clean Ru(0001), reacted O2 (split into 2 × O (on Ru)), surface coverage 0.99 nm⁻²
functional: r2SCAN on r2SCAN+rVV10 geometries
remark: other products may be lower
work function with the adsorbate: 5.20 eV

Ir(111) slab with a p(2×2) array of O adatoms in threefold fcc positions (¼ monolayer), reacted SiH(NMe2)3 (rearranged), surface coverage 0.98 nm⁻²
functional: r2SCAN on r2SCAN+rVV10 geometries
remark: other products may be lower
work function with the adsorbate: 3.26 eV